Simulation summary

formula	system	functional	result
gas-phase protolysis Ru(Me-amd)2(CO)2 + H2O2 → Ru(Me-amd)(OOH)(CO)2 + HMe-amd	HMe-amd: N,N'-dimethylacetamidine, Me-amd: N,N'-dimethylacetamidinate	ωB97X-D3(BJ)	r_Ru–O (new bond in product 1) 2.02 Å; Mayer bond order (MBO) of the newly formed Ru–O bond in the first product 0.95; Hirshfeld charge q(Ru) in the first product 0.42 e; r(H–N) for the bond formed in the second product 1.00 Å; MBO of the newly formed H–N bond in product 2 0.97
product complex of the gas-phase ligand exchange Ru(acac)3 + BH3 → RuH(acac)2 + BH2OC(CH3)(CHC(CH3)(O))	doublet; acac: acetylacetonate	ωB97X-D3(BJ)	d(Ru–O) for the bond broken by the reaction 4.40 Å; bond order (Mayer) of the Ru–O bond broken on going from reactants to products 0.00; d(B–H) for the bond broken by the reaction 4.47 Å; bond order (Mayer) of the B–H bond broken on going from reactants to products 0.00; r_Ru–H (bond formed during the reaction) 1.52 Å; MBO of the Ru–H bond that forms in the reaction 0.99